First-principles data

| compound | method | remark | forward activation barrier from the adsorbed reactant [eV] |
|---|---|---|---|
| the reaction Ru(CH2CHCH2)(CH2CHCH)* → Ru(CH2CHCH2)* + CH2CHCH* on Ru(0001) | optB88-vdW//rev-vdW-DF2 | the same calculation in rev-vdW-DF2 missed its lab check | 0.47 |